r²SCAN predicts that HfTiV₂Ge₂ (No. 63) has a formation energy from the elements of -0.65 eV/atom.

r²SCAN gives CaFeIrGe₂ (No. 5) a formation energy from the elements of -0.50 eV/atom.